Calculated properties

NaSrRhF6 (P312), neutral O interstitial, 27-atom cell by r2SCAN → total spin magnetic moment of the cell 2 Bohr magnetons, highest spin moment of any atom 0.785 Bohr magnetons
CuRaB₂O₅ (No. 5), iron on the copper site (Fe_Cu), substitution level 1/6 by r²SCAN+rVV10 → total spin magnetic moment of the cell 9 Bohr magnetons, highest spin moment of any atom 3.529 Bohr magnetons
trigonal Se (P3121), Mo substituting for Se, 5.56% Mo by HSE06 → total spin magnetic moment of the cell 2 Bohr magnetons, highest spin moment of any atom 1.796 Bohr magnetons
ScGe₂TaO₈ (No. 119), chlorine on the oxygen site (Cl_O) (site 1 of 2), substitution level 1/32 by WC → total spin magnetic moment of the cell 1 Bohr magnetons, highest spin moment of any atom 0.334 Bohr magnetons
CrLa₃BeS₇ (No. 173), neutral missing sulfur atom (V_S) (site 3 of 3), 24-atom supercell by r²SCAN+rVV10 (remark: not the ground state) → total spin magnetic moment of the cell 8 Bohr magnetons, highest spin moment of any atom 3.520 Bohr magnetons
rock salt SrO, bismuth on the strontium site (Bi_Sr), substitution level 1/16 by HSE06 (remark: doubtful) → total spin magnetic moment of the cell 0.250 Bohr magnetons, highest spin moment of any atom 0.071 Bohr magnetons
SnFe₃ (No. 194), manganese on the tin site (Mn_Sn), substitution level 1/6 by HSE12s (remark: doubtful: the cells may differ in a second way, such as a distortion that only some of them made, so their differences needn't come from the stated change) → total spin magnetic moment of the cell 61.58 Bohr magnetons, highest spin moment of any atom 4.178 Bohr magnetons
stannite-type SnHgCu₂S₄, arsenic on the mercury site (As_Hg), substitution level 1/4 by HSE06 (remark: doubtful) → total spin magnetic moment of the cell 0.250 Bohr magnetons, highest spin moment of any atom 0.044 Bohr magnetons
MnMg₃O₄ (No. 65), neutral missing magnesium atom (V_Mg) (site 2 of 2), 32-atom supercell by r²SCAN+rVV10 → total spin magnetic moment of the cell 0.000 Bohr magnetons, highest spin moment of any atom 4.248 Bohr magnetons
Ca₂B₂SiO₇ (No. 113), bismuth on the calcium site (Bi_Ca), substitution level 1/8 by r2SCAN (remark: doubtful: the cell isn't fully relaxed) → total spin magnetic moment of the cell 1 Bohr magnetons, highest spin moment of any atom 0.217 Bohr magnetons
SnHgCu₂Te₄ (No. 121), tungsten on the tin site (W_Sn), substitution level 1/4 by r²SCAN+rVV10 (remark: doubtful: the moment doesn't fit the electron count, so bands are partly filled on this k-mesh) → total spin magnetic moment of the cell 1.778 Bohr magnetons, highest spin moment of any atom 1.286 Bohr magnetons
GeBi₂Te₄ (No. 166), molybdenum on the germanium site (Mo_Ge), substitution level 1/4 by r²SCAN+rVV10 → total spin magnetic moment of the cell 3.999 Bohr magnetons, highest spin moment of any atom 2.697 Bohr magnetons
Ti₂ZrBa₃O₉ (No. 38), neutral zirconium self-interstitial (Zrᵢ), 30-atom supercell by r2SCAN (remark: doubtful: the moment doesn't fit the electron count, so bands are partly filled on this k-mesh) → total spin magnetic moment of the cell 1.877 Bohr magnetons, highest spin moment of any atom 0.418 Bohr magnetons
UOS (P4/nmm), Br substituting for S, 1 in 8 by optPBE-vdW → total spin magnetic moment of the cell 16.59 Bohr magnetons, highest spin moment of any atom 2.056 Bohr magnetons
FeCaSbO₅ (No. 15), cadmium on the iron site (Cd_Fe), substitution level 1/4 by PBEsol → total spin magnetic moment of the cell 6 Bohr magnetons, highest spin moment of any atom 3.638 Bohr magnetons
LaCo (P63/mmc), neutral La vacancy, 32-atom cell by r2SCAN (remark: doubtful) → total spin magnetic moment of the cell 8.117 Bohr magnetons